Simulation summary

compound & functional & remark & result \\
\hline
Fm-3m Au(110) on Fd-3m MgAl2O4(110) & r²SCAN+rVV10 & this method failed a lab check: work of separation & work of separation 0.813 J/m² \\
cubic TiC(100)/hexagonal Co(0001) & r²SCAN+rVV10 & - & work of separation 3.18 J/m²; shortest distance across 2.08 Å; contact potential -0.523 eV \\
bilayer LaGeI & r²SCAN+rVV10 & this method failed a lab check: normal stiffness & normal stiffness 31.7 GPa/nm \\
I4/mmm In(101) on F-43m GaSb(111)B, fit 2 & r²SCAN+rVV10 & - & shortest distance across 2.71 Å; interface dipole -0.586 eV \\